Formula & Space group & Case & Theory & Result \\
\hline
Pt3ZrO & Pm-3m & - & MACE-MPA-0 (machine-learned potential) & lowest optical phonon frequency at Γ (imaginary shown as negative) -94.37 cm⁻¹ \\
TiMnPt2 & P4/mmm & - & PET-OMat-S (machine-learned potential) & lowest optical phonon frequency at Γ (imaginary shown as negative) 93.24 cm⁻¹ \\
Ba$_{6}$SnO$_{8}$ & Fm-3m, No. 225 & - & SevenNet-0 (machine-learned potential) & lowest optical phonon frequency at Γ (imaginary shown as negative) 48.33 cm⁻¹ \\
Rb$_{4}$ZrTiBi$_{4}$ & I222, No. 23 & - & PET-OMat-S (machine-learned potential) & lowest optical phonon frequency at Γ (imaginary shown as negative) 26.92 cm⁻¹ \\
MgAl$_{2}$GeN$_{4}$ & I-42m, No. 121 & - & SG4 & lowest optical phonon frequency at Γ (imaginary shown as negative) 278.5 cm⁻¹; mean electronic dielectric constant ε$_{∞}$ 4.919; isotropically averaged refractive index n(λ → ∞) 2.218; birefringence (n$_{e}$ − n$_{o}$) 0.051 \\
BaLaTi$_{2}$N$_{5}$ & P4/mmm, No. 123 & - & PBEsol & lowest optical phonon frequency at Γ (imaginary shown as negative) 110.4 cm⁻¹ \\
Rh5TlAl4 & P4/mmm & - & PBEsol & lowest optical phonon frequency at Γ (imaginary shown as negative) 49.96 cm⁻¹ \\
KGaTe$_{2}$ & Cccm, No. 66 & - & PBEsol & lowest optical phonon frequency at Γ (imaginary shown as negative) 11.43 cm⁻¹ \\
Ti$_{5}$Mo$_{4}$Al & P4/mmm, No. 123 & - & PBEsol & lowest optical phonon frequency at Γ (imaginary shown as negative) 13.59 cm⁻¹ \\
ZrNbV$_{2}$N$_{4}$ & P4/mmm, No. 123 & - & PET-OMat-S (machine-learned potential) & lowest optical phonon frequency at Γ (imaginary shown as negative) -48.01 cm⁻¹ \\
MgAl$_{2}$B$_{6}$ & P6/mmm, No. 191 & - & HSE06 & lowest optical phonon frequency at Γ (imaginary shown as negative) 249.8 cm⁻¹ \\
CsAg$_{2}$CdF$_{5}$ & Immm, No. 71 & - & PET-MAD-S 1.6 (machine-learned potential) & lowest optical phonon frequency at Γ (imaginary shown as negative) 22.43 cm⁻¹ \\
KSrP & P4/nmm, No. 129 & - & PET-OMAD-S+D3(BJ) (machine-learned potential) & lowest optical phonon frequency at Γ (imaginary shown as negative) 32.12 cm⁻¹ \\
Mn$_{2}$HgGa & P4/mmm, No. 123 & - & PET-OMat-S (machine-learned potential) & lowest optical phonon frequency at Γ (imaginary shown as negative) 93.36 cm⁻¹ \\
PbSn4S2Te3 & I4/mmm & - & PET-MAD-S 1.6 (machine-learned potential) & lowest optical phonon frequency at Γ (imaginary shown as negative) -126.3 cm⁻¹ \\
wurtzite indium(III) arsenide & P6$_{3}$mc, No. 186 & - & WC & lowest optical phonon frequency at Γ (imaginary shown as negative) 37.49 cm⁻¹ \\
Ba$_{2}$YAgO$_{4}$ & P4/mmm, No. 123 & - & SevenNet-0 (machine-learned potential) & lowest optical phonon frequency at Γ (imaginary shown as negative) -56.90 cm⁻¹ \\
K$_{2}$CdTiO$_{4}$ & I-4, No. 82 & - & PBEsol & lowest optical phonon frequency at Γ (imaginary shown as negative) 76.67 cm⁻¹; mean electronic dielectric constant ε$_{∞}$ 3.341; isotropically averaged refractive index n(λ → ∞) 1.828; birefringence (n$_{e}$ − n$_{o}$) -0.025 \\
sulphur (S) & P3$_{1}$21, No. 152 & - & PBEsol & lowest optical phonon frequency at Γ (imaginary shown as negative) 109.6 cm⁻¹ \\
In$_{2}$Ge & Fm-3m, No. 225 & - & r2SCAN & lowest optical phonon frequency at Γ (imaginary shown as negative) 96.95 cm⁻¹ \\
Cs$_{2}$LiNF$_{6}$ & Fm-3m, No. 225 & at 9 GPa & PBEsol & lowest optical phonon frequency at Γ (imaginary shown as negative) -307.9 cm⁻¹ \\
Zr$_{2}$MnIr$_{2}$RuAl$_{2}$ & P-4m2, No. 115 & - & MACE-MPA-0 (machine-learned potential) & lowest optical phonon frequency at Γ (imaginary shown as negative) 97.43 cm⁻¹ \\
VFe$_{5}$Al$_{4}$ & P4/mmm, No. 123 & - & PBEsol & lowest optical phonon frequency at Γ (imaginary shown as negative) 105.8 cm⁻¹ \\
RbUO3Cl & P21/m & +3% uniaxial strain along [100] & PBEsol & lowest optical phonon frequency at Γ (imaginary shown as negative) 37.27 cm⁻¹; mean electronic dielectric constant ε$_{∞}$ 3.596; isotropically averaged refractive index n(λ → ∞) 1.896 \\
Ti$_{4}$Ru$_{2}$CoCu & Amm2, No. 38 & - & PET-OMat-S (machine-learned potential) & lowest optical phonon frequency at Γ (imaginary shown as negative) 110.6 cm⁻¹ \\
Na$_{2}$AgAuS$_{2}$ & P-6m2, No. 187 & - & HSE06 & lowest optical phonon frequency at Γ (imaginary shown as negative) -27.77 cm⁻¹ \\
Pu4BiAs3 & Pm-3m & - & PET-OMat-S (machine-learned potential) & lowest optical phonon frequency at Γ (imaginary shown as negative) 40.71 cm⁻¹ \\
Ti$_{2}$FeIr$_{2}$CoAl$_{2}$ & P-4m2, No. 115 & - & MACE-MPA-0 (machine-learned potential) & lowest optical phonon frequency at Γ (imaginary shown as negative) 110.5 cm⁻¹ \\
Pd$_{6}$Au$_{5}$Cd & P2/m, No. 10 & - & PBEsol & lowest optical phonon frequency at Γ (imaginary shown as negative) 59.71 cm⁻¹ \\
Ti$_{2}$SiMoC$_{4}$ & P3m1, No. 156 & - & HSE06 & lowest optical phonon frequency at Γ (imaginary shown as negative) 79.04 cm⁻¹ \\
TaFe4Cd & F-43m & - & PBEsol & lowest optical phonon frequency at Γ (imaginary shown as negative) 147.8 cm⁻¹ \\
HfRh2Cu & P4/mmm & - & PET-MAD-S 1.6 (machine-learned potential) & lowest optical phonon frequency at Γ (imaginary shown as negative) 119.0 cm⁻¹ \\